According to LDA + Landauer transport, the Σ19 (331)[1-10] symmetric tilt grain boundary in rock-salt TiN (remark: the same calculation in r2SCAN missed its lab check on pure metals' clean boundaries; its magnetic state is unsure) has a specific resistance of one spin channel alone (spin up) of 1.84 fΩ m² and a specific resistance of one spin channel alone (spin down) of 1.84 fΩ m². According to r²SCAN + Landauer transport, the Σ33 (714)[11-2] symmetric tilt grain boundary in CsCl-type RuAl (remark: this method missed its lab check on pure metals' clean boundaries) has a specific resistance of one spin channel alone (spin up) of 2.52 fΩ m² and a specific resistance of one spin channel alone (spin down) of 2.22 fΩ m².